{"compound": "K5AsS4Br2", "space_group": "Amm2", "method": "r2SCAN+rVV10", "K 3p PDOS per atom integrated over occupied states": 6.0, "normalized first moment of the occupied K 3p projected density of states about the VBM [eV]": -12.90, "As 4s PDOS per atom integrated over occupied states": 1.4, "normalized first moment of the occupied As 4s projected density of states about the VBM [eV]": -12.51, "As 4p PDOS per atom integrated over occupied states": 2.7, "S 3p PDOS per atom integrated over occupied states": 4.9}